Calculated properties

LC-ωPBE predicts that a Si₂Ge≡Ge• centre near the SiO₂/relaxed Si₀.₇₅Ge₀.₂₅(001) interface (0.9 Å into the Si0.75Ge0.25 from interface 1, total charge 0, reaction: Ge• + H2O → Ge-OH + H) (remark: one path at one site in one model; the released atom ends up bonded, not free; an end point may not be fully relaxed; not checked against measurements) has an energy of the initial state with respect to the neutral dangling bond plus free H₂O of 0.36 eV, a transition-state energy, ETS, with the bare neutral dangling bond and H₂O in the gas phase as the energy zero of 1.32 eV and an EFS relative to neutral DB + H₂O(g) of 0.45 eV. DFT (r2SCAN) predicts that a Ge dangling bond (backed by two Ge and one Si) near the interface of SiO2 on relaxed Si0.25Ge0.75(001) (0.5 Å into the Si0.25Ge0.75 from interface 2, total charge 0, reaction: Ge• + H2O → Ge-OH + H) (remark: one path at one site in one model; the released atom ends up bonded, not free; an end point may not be fully relaxed; not checked against measurements) has an energy of the initial state with respect to the neutral dangling bond plus free H₂O of -0.26 eV. DFT (r2SCAN) predicts that an As dangling bond (backed by three Ga) near the interface of HfO₂ on GaAs(110) (1.2 Å into the GaAs from interface 2, the lower (110) face of GaAs against HfO2, total charge 0, reaction: As• + H2O → As-OH + H) (remark: one path at one site in one model; the released atom ends up bonded, not free; an end point may not be fully relaxed; the path dips below its start; not checked against measurements) has an energy of the initial state with respect to the neutral dangling bond plus free H₂O of -0.65 eV.